At the r2SCAN-D4//ωB97X-D3(BJ) level, the gas-phase dissociative electron attachment e⁻ + Et2O → OEt⁻ + C2H5 (parent molecule: diethyl ether) (remark: not checked against measurements) shows a thermochemical threshold energy at 0 K of 1.68 eV.
At the ωB97M-V//ωB97X-D3(BJ) level, gaseous RuOI⁺ (singlet, cation of: iodooxoruthenium) (remark: a ground state's spin is unsure; spin-contaminated) shows an electronic energy of the quintet relative to the singlet of 0.22 eV.
At the DFT-HSE06 level, B(N) in sinoite (disilicon dinitride oxide) (using elemental reference phases for the atomic chemical potentials) (remark: not checked against measurements) shows a formation energy with Fermi level in mid gap of 5.30 eV, a most stable charge with Fermi level in mid gap of -1 e, a formation energy with Fermi level at valence band top (charge +4) of 3.03 eV, a formation energy with Fermi level at valence band top (charge +2) of 4.03 eV, a formation energy with Fermi level at valence band top (charge 0) of 5.43 eV and a formation energy with Fermi level at valence band top (charge -1) of 8.60 eV.
According to a mean-field microkinetic model on r2SCAN+rVV10//rev-vdW-DF2 (worse than guessing on published processes), thermal ALD of Al3Ti on Al-terminated Al3Ti(110) from Ti(N(CH3)2)3Cp, then AlH(CH3)2 (doses: 10 Pa for 2 s then 100 Pa for 10 s, with 5 s purges) (remark: this model missed its lab check; the model has no sink for the precursor's carbon, so any that stays limits growth; no growth of Al3Ti, with solid C favoured; that may be false, as this functional puts deposition too far uphill; the co-reactant alone keeps depositing its own metal; not yet steady) has a net Al growth per cycle (100 °C) of 0.012 atoms/nm² and a net Ti growth per cycle (100 °C) of 0.00 atoms/nm².
At the DFT-r2SCAN level, an In atom (bonded to 5 O; 2.62 Å from the defect) at an O vacancy holding two H (charge 0; as two H on metals; the missing O was bonded to 1 In and 2 Ga; nearest metals Ga at 1.9 Å, Ga at 2.0 Å, In at 2.2 Å, In at 3.5 Å and Ga at 3.7 Å) in amorphous In-Ga-O with In:Ga = 1:1 (remark: such values missed their lab check, which had only other elements; a learned potential made the glass) shows a quadrupole coupling C_Q of ¹¹⁵In of -274 MHz and a field-gradient asymmetry η of 0.52.
At the r2SCAN+rVV10 level, perovskite BaZrO3 ((001) film at +2% biaxial strain, space group Fmmm, pseudocubic axes a ≤ b) (remark: this method missed its lab check; r2SCAN+rVV10 missed a lab check of how strain shifts anatase's soft mode) shows a soft-mode frequency along a of 91 cm-1, a soft-mode frequency along b of 87 cm-1, a soft-mode frequency along c of 107 cm-1, a soft-mode share of the ionic permittivity along a of 0.73, a soft-mode share of the ionic permittivity along b of 0.77 and a soft-mode share of the ionic permittivity along c of 0.46.
At the RPBE//rev-vdW-DF2 level, the reaction Ni(iPr-amd)* + H* → Ni* + HiPr-amd* on Ni-terminated δ-Ni2Si(100) (axes b < a < c) (HiPr-amd: N,N'-diisopropylacetamidine, iPr-amd: N,N'-diisopropylacetamidinate) (remark: the saddle is only one stage's, and another may be higher; DFT didn't follow the whole path) shows an activation barrier from the separately adsorbed reactants of 0.68 eV.
At the harmonic transition-state theory on rev-vdW-DF2 level, the reaction OH* → H* + O* on Al-terminated RuAl(100) precovered with 20.5 O per nm² (A = 1.07 nm²) (remark: this method missed its lab check on clean surfaces' barriers; the surface itself rearranges; an adsorbed state may be short-lived; the layer has a lower arrangement that the search missed; the barrier may be too high, as the path starts above the reactants' lowest state; the saddle has no imaginary mode on a rigid slab; may include a further rebuilding of the surface) shows a log10 of the backward rate constant in s⁻¹ (300 °C, per site at unit coverages) of -5.7.
According to ωB97M-V//ωB97X-D3(BJ), gaseous IrF2(OH) (name: difluoro(hydroxo)iridium) has a Ir 5d share of the orbital emptied by vertical ionization of 73 %, a Ir 6s share of the orbital emptied by vertical ionization of 18 %, a O 2p share of the orbital emptied by vertical ionization of 5 % and a root-mean-square radius of the orbital emptied by vertical ionization of 1.2 Å.
At the r2SCAN+rVV10//rev-vdW-DF2 level, CH₃O overlayer on tetragonal WSi₂(112) with Si termination (A = 1.24 nm²) (remark: not checked against measurements) shows a mean formation energy per adsorbate (0.8 per nm², against CH4(g), H2O(g) and H2(g)) of -0.41 eV, a mean formation energy per adsorbate (2.4 per nm², against CH4(g), H2O(g) and H2(g)) of -0.37 eV and a mean formation energy per adsorbate (4.8 per nm², against CH4(g), H2O(g) and H2(g)) of -0.35 eV.
According to DFT-r2SCAN, P at the Σ13 (31-40)[0001] symmetric tilt grain boundary in hcp Ru (substituting for Ru 0.9 Å from the boundary plane, one solute atom per 0.83 nm²) (remark: this method missed its lab check) has a segregation energy from a substitutional site in bulk Ru (negative if bound) of -0.92 eV.
According to r2SCAN-D4//ωB97X-D3(BJ), the gas-phase reaction NH3 + SiH(NH2)3 → H2 + Si(NH2)4 (second reactant: a molecular model of a hydride on nitride; surface modeled: silicon nitride) (remark: not checked against measurements) has an activation enthalpy at 298 K (from separated reactants, singlet path) of 118.4 kJ/mol.